amorphous In-Ga-Zn oxide (In:Ga:Zn = 3:1:1), Ga atom (bonded to 4 O at 1.83 to 1.99 Å), defect-free, quenched sample 7
functional: HSE06 on r²SCAN geometries
remark: such values missed their lab check; a learned potential made the glass
⁷¹Ga quadrupole coupling C_Q (eQV_zz/h): 21.2 MHz

amorphous Ga-Zn oxide (Ga:Zn = 1:1), Ga atom (bonded to 4 O; 2.93 Å from the defect) at an O vacancy (charge 0; the missing O was bonded to 2 Ga and 1 Zn; nearest metals Ga at 1.7 Å, Zn at 1.9 Å, Ga at 2.9 Å, Ga at 3.0 Å and Ga at 3.6 Å)
functional: r²SCAN
remark: not checked against measurements; a learned potential made the glass; includes a lasting rearrangement of the glass; with the core hole its sign may differ
Ga 1s binding energy shift in the initial-state approximation, relative to the Ga mean in the pristine film: 0.49 eV
Ga 1s BE shift (initial state only, same atom, defective minus pristine): 0.07 eV

scandium trialuminide in Pm-3m, #221, K substitutional on Al (K_Al)
functional: r²SCAN
q_Bader(K): 0.47 e
K site moment, m(K): 0 μ_B
defect relaxation volume: 21.6 Å^3
shortest potassium-scandium distance: 3.00 angstrom
shortest potassium-aluminum distance: 3.02 angstrom

In-Ga-Zn oxide (amorphous, 2:3:1 metal atomic ratio), O atom (bonded to 2 Ga; to 2 In and 2 Ga without the defect; 2.70 Å from the defect) at an O vacancy with one H 2.9 Å away (charge -1; as H on metal; the missing O was bonded to 2 In and 2 Ga; the metals nearest to the vacant site are Zn at 0.9 Å, In at 2.2 Å, In at 2.4 Å, Ga at 2.6 Å and Zn at 3.4 Å)
functional: HSE06 on r²SCAN geometries
remark: such values missed their lab check; a learned potential made the glass; metals trap two of the electrons, and in HSE06 such forms are almost never as stable as charge +1
oxygen-17 quadrupolar coupling C_Q: -4.32 MHz

monoclinic HfO2 in P21/c, Ta on Hf's site next to interstitial N, charge -3, spin 1/2, about C1 symmetry, nucleus: Hf with 7 O at 2.04 to 2.24 Å, 3.48 Å from the atom with the most spin
functional: HSE
remark: hardly checked against measurements for such a metal; the isotropic part lacks core polarization
isotropic hyperfine coupling constant of ¹⁷⁷Hf: 10.0 MHz
axial part (A∥ − A_iso)/2 of the ¹⁷⁷Hf hyperfine tensor: -0.29 MHz

NH3/D0_23-ZrAl3(110) (Al-terminated)
functional: detailed balance with unit sticking on RPBE//rev-vdW-DF2
remark: the same calculation in rev-vdW-DF2 missed its lab check on binding energies
log10(k_d/s⁻¹) for desorption at 200 °C: 9.4
log10(k_d/s⁻¹) for desorption at 300 °C: 10.3
log10(k_d/s⁻¹) for desorption at 400 °C: 11.0

zinc-blende gallium phosphide, Si-vacancy pair (Si_Ga–V_P), charge -1, spin 1/2, about C1 symmetry, nucleus: Ga with 4 P at 2.36 to 2.37 Å, 3.99 Å from the atom with the most spin
functional: PBEsol on HSE06 geometries
remark: a lower, rearranged state exists
net unpaired spin inside the atomic Voronoi polyhedron: 0.026 electrons

In-Ga-Zn oxide (amorphous, 2:1:3 metal atomic ratio), O atom (bonded to 3 In and 1 Zn; 2.72 Å from the defect) at an O vacancy (charge 0; the missing O was bonded to 3 In and 1 Zn; nearest metals In at 2.2 Å, In at 2.3 Å, Zn at 2.4 Å, Zn at 3.2 Å and Zn at 3.2 Å)
functional: r²SCAN
remark: not checked against measurements; a learned potential made the glass; it may ionize in a larger cell; includes a lasting rearrangement of the glass; with the core hole its sign may differ
O 1s binding energy shift in the initial-state approximation, relative to the O mean in the pristine film: -0.01 eV
O 1s BE shift (initial state only, same atom, defective minus pristine): -0.02 eV